Computed values

| compound | system | theory | remark | diffusion barrier of the Sn_CuV_Cu pair along [-101] [eV] | diffusion barrier of the Sn_CuV_Cu pair along [1-21] [eV] |
|---|---|---|---|---|---|
| Sn diffusion along the coincidence interface of Cu(111) with Ti(0001) | matched at 4:3 surface cells, rotated by 30°, Ti strained by -0.6% and -0.6% | RPBE | the same calculation in r2SCAN missed its lab check; an idealized interface; may depend on the cell's width | 0.70 | 0.70 |